DFT results

Within DFT-HSE06, La2TaNbN4O2 (Pm) is found to have an electron band mass of 0.75 m_0.